Calculated properties

Within harmonic transition-state theory on RPBE//rev-vdW-DF2, the reaction Al(Cp)* → Al* + (Cp)* on Al-terminated NiAl(100) (remark: the barrier may be far too high, as the path may not begin at the reactant's lowest pose) is found to have a log10 k_b (s⁻¹ per site, unit coverages) at 300 °C of -0.9 and a log₁₀ of the surface reaction probability per collision from the gas phase at 300 °C of 0.0.
Within harmonic transition-state theory on r²SCAN+rVV10//rev-vdW-DF2, CH3CCHNCH3(ads) → CH3NCHCCH2(ads) + H(ads) on Al/Cu-terminated θ-CuAl2(101) (remark: the same calculation in rev-vdW-DF2 missed its lab check on barriers) is found to have a log10 k_b (s⁻¹ per site, unit coverages) at 300 °C of 1.9.
the reaction of adsorbed NH3 with adsorbed I to form adsorbed NH2 and HI on the Si-terminated (210) surface of HfSi (lattice constants b < c < a) was studied in harmonic transition-state theory on r²SCAN+rVV10//rev-vdW-DF2 (remark: the same calculation in rev-vdW-DF2 missed its lab check on barriers), where its log10 k_b (s⁻¹ per site, unit coverages) at 300 °C equals 12.0.
Within harmonic transition-state theory on r²SCAN+rVV10//rev-vdW-DF2, the reaction SiF* → F* + Si* on Si-terminated tetragonal WSi2(112) precovered with 12.1 O per nm² (1.24 nm² cell) (remark: the same calculation in rev-vdW-DF2 missed its lab check on clean surfaces' barriers; the surface itself rearranges; the layer rearranges into a higher form than its reference, and a lower one may exist; may include a further rebuilding of the surface) is found to have a log10 k_b (s⁻¹ per site, unit coverages) at 300 °C of 0.9.
Within harmonic transition-state theory on optB88-vdW//rev-vdW-DF2, the surface step SiH4* + F* → SiH3* + HF* on an Ru(0001) slab carrying 11.8 preadsorbed F atoms per nm² (1.02 nm² cell) (remark: the same calculation in rev-vdW-DF2 missed its lab check on clean surfaces' barriers; an adsorbed state may be short-lived; the barrier may be too high, as the path starts above the reactants' lowest state; only an estimate, as no saddle converged) is found to have a log10 k_b (s⁻¹ per site, unit coverages) at 300 °C of -8.9.
Within harmonic transition-state theory on RPBE//rev-vdW-DF2, the splitting of surface-bound SiH2Cl2 into adsorbed SiHCl2 and one hydrogen adatom on the silicon-terminated (111) face of NiSi2 precovered with 8.7 chlorine atoms per square nanometer (1.15 nm² cell) (remark: the surface itself rearranges; an adsorbed state may be short-lived) is found to have a log10 k_b (s⁻¹ per site, unit coverages) at 300 °C of 5.3.
Within harmonic transition-state theory on optB88-vdW//rev-vdW-DF2, the splitting of surface-bound Si2H6 into adsorbed SiH3SiH2 and one hydrogen adatom on the silicon-terminated (110) face of Mo3Si precovered with 7.4 bromine atoms per square nanometer (1.35 nm² cell) (remark: the same calculation in rev-vdW-DF2 missed its lab check on clean surfaces' barriers; the layer rearranges into a higher form than its reference, and a lower one may exist; an adsorbed state may be short-lived) is found to have a log10 k_b (s⁻¹ per site, unit coverages) at 300 °C of 6.9.
the decomposition of Si3H8* into SiH3SiHSiH3* and H* over Ni/Si-terminated NiSi(010) (lattice constants ordered b < a < c) was studied in harmonic transition-state theory on rev-vdW-DF2 (remark: this method missed its lab check on barriers; the surface itself rearranges; an adsorbate has partly split; further bonds break past the saddle), where its log10 k_b (s⁻¹ per site, unit coverages) at 300 °C equals 4.2.
the reaction Rh(MeCp)(chd)* + O* → Rh(chd)* + cyclo[C(CH3)(O)CHCHCHCH]* on Rh(100) (chd: 1,3-cyclohexadiene) was studied in harmonic transition-state theory on RPBE//rev-vdW-DF2 (remark: the path may rise further; only an estimate, as no saddle converged), where its log10 k_b (s⁻¹ per site, unit coverages) at 300 °C equals -1.8.
the transfer of one hydrogen atom from CH3OH* to the surface, leaving CH2OH*, on Mo(110) initially covered with 2.3 EtCp groups/nm² (1.75 nm² cell) was studied in harmonic transition-state theory on RPBE//rev-vdW-DF2, where its log10 k_b (s⁻¹ per site, unit coverages) at 300 °C equals 5.7.
Within harmonic transition-state theory on rev-vdW-DF2, the reaction H2* + Cl* → HCl* + H* on Ni-terminated δ-Ni2Si(100) (axes b < a < c) precovered with 5.7 Cl per nm² (1.05 nm² cell) (remark: this method missed its lab check on clean surfaces' barriers; an adsorbed state may be short-lived) is found to have a log10 k_b (s⁻¹ per site, unit coverages) at 300 °C of 8.3.
Within harmonic transition-state theory on optB88-vdW//rev-vdW-DF2, the reaction Ir(EtCp)(cod)* → Ir(cyclo[C(CHCH3)CHCHCHCH])(cod)* + H* on Ir(111) (cod: 1,5-cyclooctadiene) (remark: the same calculation in rev-vdW-DF2 missed its lab check on barriers; an adsorbate's ring lies on the surface, and has nearly left its metal) is found to have a log10 k_b (s⁻¹ per site, unit coverages) at 300 °C of -14.8.
Within harmonic transition-state theory on RPBE//rev-vdW-DF2, the reaction Hf(MeCp)2(NH)* + H* → Hf(MeCp)(NH)* + MeCpH* on Hf/N-terminated HfN(100) (MeCpH: 1-methylcyclopentadiene) (remark: the barrier may be far too high, as the path may not begin at the reactant's lowest pose; only an estimate, as no saddle converged) is found to have a log10 k_b (s⁻¹ per site, unit coverages) at 300 °C of 2.0.